First-principles data

[DFT (r2SCAN)] a perfect crystal of fcc Cu, pulled normal to (410) at 0 K with the lateral lattice held and no shear, in its smallest cell, which allows no slip, tension positive: tensile stress at 18% strain = 21.6 GPa, tensile stress at 21% strain = 22.9 GPa, tensile stress at 24% strain = 23.9 GPa, tensile stress at 27% strain = 24.5 GPa, tensile stress at 30% strain = 24.9 GPa, tensile stress at 33% strain = 25.0 GPa
[RPBE] defect-free single crystal of body-centered cubic Mo, uniaxial extension normal to (110), 0 K, transverse dimensions held constant, no shearing, minimal periodic cell forbids slip, + = tension: tensile stress at 18% strain = 37.4 GPa, tensile stress at 21% strain = 39.4 GPa, tensile stress at 24% strain = 40.5 GPa, tensile stress at 27% strain = 40.9 GPa, tensile stress at 27.75% strain = 40.9 GPa, tensile stress at 28.5% strain = 40.9 GPa
[RPBE] Zr substituting for Ni at the Σ5 (310)[001] symmetric tilt grain boundary in CsCl-type NiAl, one Zr atom per 0.52 nm² of boundary, pulled along its normal at 0 K with the lateral lattice held, 112-site bicrystal 5.7 Å across at its narrowest with boundaries 13 Å apart, strain counted from the clean bicrystal's length, tension positive: tensile stress at 16.5% strain = 15.8 GPa
[DFT (r2SCAN)] the Σ11 (113)[1-10] symmetric tilt grain boundary in fcc Ir, pulled along its normal at 0 K with the lateral lattice held, 22-site bicrystal 2.7 Å across at its narrowest with boundaries 13 Å apart, 450 eV cutoff, strain counted from the clean bicrystal's length, tension positive (remark: a rearranged structure's, as it has already given way in part): tensile stress at 12% strain = 23.2 GPa, tensile stress at 15% strain = 31.1 GPa, tensile stress at 18% strain = 36.5 GPa, tensile stress at 21% strain = 39.1 GPa, tensile stress at 24% strain = 30.6 GPa